Calculated properties

baddeleyite-type hafnium oxide, La(Hf)–Zr(Hf) complex, net magnetization 1 μB (q = 0), 0 μB (q = -1) by hybrid DFT (HSE06) (remark: such barriers missed their lab check, and real ones can be far lower) => classical capture barrier from the configuration-coordinate curves (electron capture at charge 0) 1.42 eV
beta-gallium oxide, vanadium replacing Ga, at the Ga site with 6 O neighbors (average distance 2.00 Å), spin moment 0 μB in the +2 charge state and 1 μB in the +1 charge state, with the +2 charge state in a metastable structure by HISS (remark: from an extrapolated curve; such barriers missed their lab check, and real ones can be far lower) => classical capture barrier from the configuration-coordinate curves (electron capture at charge +2) 1.55 eV
beta-silicon nitride in P6_3/m, C(Si)–Ti(Si) complex, total spin moment of 0 μB in the 0 charge state and 1 μB in the -1 charge state, with a metastable structure in the 0 charge state by DFT (r2SCAN) (remark: from an extrapolated curve; such barriers missed their lab check, and real ones can be far lower) => classical capture barrier from the configuration-coordinate curves (electron capture at charge 0) 2.17 eV
monoclinic zirconia, Mn(Zr), net magnetization 4 μB (q = -1), 5 μB (q = -2) by DD-r2SCAN (remark: from an extrapolated curve; such barriers missed their lab check, and real ones can be far lower) => classical capture barrier from the configuration-coordinate curves (electron capture at charge -1) 0.30 eV
tetragonal strontium titanate in I4/mcm, Co(Ti), total spin moment of 3 μB in the 0 charge state and 4 μB in the -1 charge state, with a metastable structure in the 0 charge state by DD-r2SCAN (remark: depends on the cell's size; may include a distortion of the host itself; such barriers missed their lab check, and real ones can be far lower) => classical capture barrier from the configuration-coordinate curves (electron capture at charge 0) 0.67 eV
bixbyite yttrium oxide, Ge(Y), Y site surrounded by 6 O atoms averaging 2.28 Å away, m_tot(q = 0) = 1 μB, m_tot(q = -1) = 0 μB by hybrid DFT (HSE06) (remark: one charge is never the lowest (negative U); one vibration describes it poorly; such barriers missed their lab check, and real ones can be far lower) => classical capture barrier from the configuration-coordinate curves (electron capture at charge 0) 0.40 eV, Marcus capture barrier (electron capture at charge 0) 0.20 eV
zinc-blende SiGe, V(Ge)–H(i) complex, ordered-alloy cell, N↑ − N↓ equivalent to 0 μB with defect charge -1 and 1 μB with defect charge -2 by hybrid DFT (HSE06) (remark: the same atoms are lower as another defect; the spin is unsure; from an extrapolated curve; such barriers missed their lab check, and real ones can be far lower) => classical capture barrier from the configuration-coordinate curves (hole capture at charge -2) 0.84 eV
zinc oxide, Ir(Zn), net magnetization 1 μB (q = +2), 2 μB (q = +1) by HISS (remark: the carrier changes its orbital on the way; from an extrapolated curve; such barriers missed their lab check, and real ones can be far lower) => classical capture barrier from the configuration-coordinate curves (hole capture at charge +1) 0.09 eV
gallium nitride, As(N)–N(i) complex, net magnetization 0 μB (q = +3), 1 μB (q = +2) by DD-r2SCAN (remark: it has rearranged away from the named sites; one charge is never the lowest (negative U); one vibration describes it poorly; from an extrapolated curve; such barriers missed their lab check, and real ones can be far lower) => classical capture barrier from the configuration-coordinate curves (electron capture at charge +3) 0.00 eV, Marcus capture barrier (electron capture at charge +3) 0.00 eV, Marcus capture barrier (hole capture at charge +2) 0.00 eV
rutile germanium dioxide, Au(Ge), total spin moment of 0 μB in the +1 charge state and 1 μB in the 0 charge state, with a metastable structure in the 0 charge state by hybrid DFT (HSE06) (remark: the carrier changes its orbital on the way; from an extrapolated curve; such barriers missed their lab check, and real ones can be far lower) => classical capture barrier from the configuration-coordinate curves (electron capture at charge +1) 0.09 eV
sapphire (alumina), Tc(Al), net magnetization 1 μB (q = -1), 0 μB (q = -2) by DD-r2SCAN (remark: a lower electronic state was found; such barriers missed their lab check, and real ones can be far lower) => classical capture barrier from the configuration-coordinate curves (electron capture at charge -1) 0.17 eV, Marcus capture barrier (electron capture at charge -1) 0.13 eV
tetragonal rutile tin dioxide, Ca(Sn), net magnetization 1 μB (q = -1), 0 μB (q = -2) by DFT (r2SCAN) (remark: such barriers missed their lab check, and real ones can be far lower) => classical capture barrier from the configuration-coordinate curves (electron capture at charge -1) 0.50 eV, Marcus capture barrier (electron capture at charge -1) 0.64 eV, Marcus capture barrier (hole capture at charge -2) 0.02 eV